{"compound": "NiAs-type AlAs", "space_group": "P63/mmc", "system": "Zr substituting for Al, 1 in 18", "method": "r²SCAN", "remark": "doubtful", "average DOS within approximately ±0.4 eV of the Fermi level [states/eV per atom]": 0.122}